DFT results

PBEsol on HSE06 geometries gives interstitial H (charge +1; 0.3 Å into the Si from the interface; nearest its centre are H at 0.0 Å, Si at 1.7 Å and Si at 1.7 Å) in a stack of SiO2 on Si(001) (model 2) (remark: atoms' shifts narrowly missed their lab check; one small model of the interface) a defect-induced Si 2p BE shift without final-state effects (one atom 1.7 Å from the defect center, lower signed value of the 2 site types there) of 0.94 eV, a defect-induced initial-state Si 2p binding-energy shift for one atom 1.7 Å from the defect center (higher-valued of 2 site types at that distance) of 1.02 eV, an initial-state contribution to the defect-induced O 1s binding-energy shift ΔE_B, averaged over 2 atoms at a distance of 2.6 Å from the defect center of 0.80 eV, a defect-induced Si 2p core-level binding-energy shift without final-state effects, for an individual atom 2.9 Å from the defect centre of 0.40 eV, an initial-state contribution to the defect-induced O 1s binding-energy shift ΔE_B, averaged over 2 atoms at a distance of 3.0 Å from the defect center of 0.40 eV and a defect-induced Si 2p core-level binding-energy shift without final-state effects, for an individual atom 3.1 Å from the defect centre of 0.60 eV.